Hf2Nb3C2N3(100) (C2/m), film thickness 4.6 Å | optB88-vdW (remark: doubtful: it includes the strain energy of another functional's geometry) | surface energy 3.95 J m-2
CdSnZnO3 (P21/m), (010) surface, 6.6 Å film | HSE06 | surface energy 0.54 J m-2
Hf4VN4(110) (I4/m), film thickness 9.8 Å | HSE06 (remark: doubtful: it includes the strain energy of another functional's geometry) | surface energy 2.85 J m-2
InAl2As2Sb(100) (I-4m2), film thickness 6.3 Å | PBEsol | surface energy 0.68 J m-2
Pd6Ag5Bi(010) (Cmmm), film thickness 12.5 Å | optB88-vdW (remark: doubtful: it includes the strain energy of another functional's geometry) | surface energy 1.31 J m-2
HfW2TiO8 (Immm), (001) surface, 3.4 Å film | PBEsol | surface energy 1.37 J m-2
Cd3Hg2Se2Te3(010) (Cm), film thickness 4.5 Å | SCAN+rVV10 (remark: doubtful: it includes the strain energy of another functional's geometry) | surface energy 0.25 J m-2
Y3Au2Zn3(010) (Cmcm), film thickness 10.3 Å | HSE12 (remark: doubtful: it includes the strain energy of another functional's geometry) | surface energy 0.98 J m-2
Rb2AuCl(10-10) (R-3m), film thickness 5.4 Å | mBEEF (remark: doubtful: it includes the strain energy of another functional's geometry) | surface energy 0.22 J m-2
Ca2Ag(110) (Pnma), film thickness 7.1 Å | PET-OMAD-S (machine-learned potential) | surface energy 0.62 J m-2
Hf2Zn(100) (I4/mmm), film thickness 8.0 Å | PET-OMat-S (machine-learned potential) | surface energy 1.82 J m-2
ZrPd5In4(110) (P4/mmm), film thickness 9.4 Å | r2SCAN | surface energy 0.92 J m-2